copper monoselenide [P63mc, no. 186] by MACE-MPA-0 (machine-learned potential) (remark: doubtful: it includes the strain energy of another functional's geometry) → ΔH_f -0.11 eV per atom [experimental value: CuSe (hexagonal, P63/mmc): formation enthalpy = -40 kJ/mol]